Simulation summary

compound  space group  case  functional  remark  result
cubic BZO  -  -  DFT-LDA  -  highest zone-centre vibration of the computed cell 818.0 cm⁻¹
SrHgIn2Ge  I4mm  -0.8% biaxial strain in the (110) plane  mBEEF  -  volume 26.3 Å³ per atom
HgCd₂Zn₃Te₆  #156  -  HISS+SOC  -  volume 31.5 Å³ per atom
Sc₂SnS₄  #166  -  rVV10  -  lowest optical phonon at the zone centre (negative if imaginary) 11.91 cm⁻¹
H₂ScBr₅  #1  -  rVV10  without LO-TO splitting  highest zone-center phonon frequency 1678 cm⁻¹
PtPd  #141  -  rev-vdW-DF2  -  formation energy -0.02 eV per atom
Sr2TaNO3  Cmcm  -  OFR2  -  formation energy -2.66 eV per atom
CIN  #160  -  rVV10  -  lowest optical phonon at the zone centre (negative if imaginary) 146.1 cm⁻¹